DFT results

monoclinic lithium metavanadate; a learned potential, on slabs that it relaxed and DFT didn't; weighted surface energy ⟨γ⟩ from the Wulff construction (slabs optimised with an ML potential, not with DFT) 0.49 J/m²; fractional contribution of the dominant facet family to the Wulff surface area, using MLFF-relaxed rather than DFT-relaxed slabs 47 %; flatness of the Wulff polyhedron based on surface slabs relaxed only with a machine-learned force field 1.04; elongation of the Wulff polyhedron based on surface slabs relaxed by a machine-learned force field instead of DFT 1.28; Wulff shape sphericity (MLIP-relaxed slabs, no DFT relaxation) 0.90
trigonal BaGe$_{4}$O$_{9}$ (barium tetragermanate) [P321, no. 150]; r2SCAN; E$_{form}$ -2.10 eV atom⁻¹